AuO (I4₁/a), S replacing O, 1 in 16 | r2SCAN | calculated width of the largest electronic gap close to EF: 0.497 eV | calculated gap between the highest occupied and lowest unoccupied levels: 0.497 eV
TaCr₃Al₂C₂ (P3m1) | PBEsol | electronic density of states near the Fermi level (within about 0.4 eV): 0.741 states/eV per atom
TaS2, Br substituting for S in a sheet, 1 in 24 | HSE06 (remark: doubtful) | substitutional energy: -0.6 eV
theta-TaN (P-6m2), (11-20) surface, 7.3 Å film | r2SCAN | calculated band-gap energy: 0.0 eV; vs expt.: bulk TaN (ε, hexagonal, P-62m): band gap = 0 eV (a metal, no gap)
Si6CGe5 (C222), neutral O interstitial, 24-atom cell, from the pure elements | r2SCAN | ΔEf: -2.1 eV
Mg₈LaSb₆ (R3̄), As replacing Sb, 1 in 12 | optB86b-vdW (remark: doubtful: it includes the strain energy of another functional's geometry) | substitutional energy: -0.5 eV
Sr₂CaNAs (Imma), P replacing As, 1 in 8 | PBEsol | calculated width of the largest electronic gap close to EF: 0.301 eV | calculated gap between the highest occupied and lowest unoccupied levels: 0.301 eV
Mg3Zn5S5Se3 (Pm), Li substituting for Zn (site 4 of 5), 1 in 10 | BLYP (remark: doubtful) | cell spin magnetic moment: 0.126 Bohr magnetons | largest single-site spin moment (m_max): 0.033 Bohr magnetons
ScNiGa₄ (P2₁/m), Pb replacing Ga (2-fold site), 1 in 16 | GAM | electronic density of states near the Fermi level (within about 0.4 eV): 0.334 states/eV per atom
TiVO4, (110) film, about 14 Å thick ({112} on the underlying tetragonal axes), with S for the outermost O | HSE06 | calculated band-gap energy: 0.0 eV
NaPoSe₂ (I4₁/amd) | r²SCAN+SOC (remark: doubtful: it includes the strain energy of another functional's geometry) | formation energy per atom: -0.6 eV atom⁻¹
ZrAgAl (I4mm) | LDA | electronic density of states near the Fermi level (within about 0.2 eV): 0.494 states/eV per atom | average electron speed at the Fermi level: 4.355 10⁵ m/s
Au2Sn3 (P63/mmc), (0001) surface, 6.6 Å film | PBEsol | calculated band-gap energy: 0.0 eV
CaAuBi (Cmc2₁), Mg replacing Au, 1 in 8 | optPBE-vdW (remark: doubtful: it includes the strain energy of another functional's geometry) | substitutional energy: 0.6 eV
rhombohedral NdOF, (0001) facet, 13.0 Å film | HISS (remark: doubtful) | calculated band-gap energy: 6.1 eV
In₅NP₂Sb₂ (R3m), (112̄0) facet, 6.3 Å film | r²SCAN+SOC (remark: doubtful: the cells may differ in a second way, such as a distortion that only some of them made, so their differences needn't come from the stated change) | VBM depth below vacuum: 5.1 eV